ordered Ge$_{0.5}$Si$_{1.5}$C$_3$ (Cm, #8) (+1% biaxial strain parallel to (001)) was studied in MACE-MPA-0 (machine-learned potential) (remark: doubtful: this method may have relaxed the cell to another structure than the given one), where its strain energy per atom equals 1.231 meV per atom and its mean biaxial stress (tension positive) equals 1.873 GPa. MoSeTe (P$\bar{6}$m2, #187) (+2.25% biaxial strain parallel to (0001)) was studied in LDA, where its strain energy per atom equals 13.17 meV per atom and its mean biaxial stress (tension positive) equals 4.084 GPa. Within PET-MAD-S 1.6 (machine-learned potential), wurtzite AlN (P6$_3$mc, #186) (+1.5% biaxial strain parallel to (0001)) is found to have a strain energy per atom of 6.419 meV per atom and a mean biaxial stress (tension positive) of 6.321 GPa. Within PET-OMat-S (machine-learned potential), ScGaAl$_2$N$_4$ (P3m1, #156) (-1.5% biaxial strain parallel to (0001), zero out-of-plane strain) is found to have a strain energy per atom of 6.921 meV per atom and a mean biaxial stress (tension positive) of -6.428 GPa. Within PET-OMAD-S (machine-learned potential), delafossite CuAlO$_2$ (R$\bar{3}$m, #166) (+1.2% biaxial strain parallel to (0001)) is found to have a strain energy per atom of 2.956 meV per atom and a mean biaxial stress (tension positive) of 3.888 GPa. MoSTe (R3m, #160) (-2.4% biaxial strain parallel to (0001)) was studied in r2SCAN+D3(BJ), where its strain energy per atom equals 17.27 meV per atom and its mean biaxial stress (tension positive) equals -5.490 GPa. ordered Ga$_{0.5}$Al$_{0.5}$P (P$\bar{4}$m2, #115) (+2.4% biaxial strain parallel to (110), zero out-of-plane strain) was studied in PW91, where its strain energy per atom equals 12.98 meV per atom and its mean biaxial stress (tension positive) equals 3.960 GPa. Within PET-MAD-S 1.6 (machine-learned potential), Sc3In2N5 (R-3m) (+3% biaxial strain in the (0001) plane) is found to have a strain energy per atom of 27.73 meV per atom and a mean biaxial stress (tension positive) of 11.98 GPa.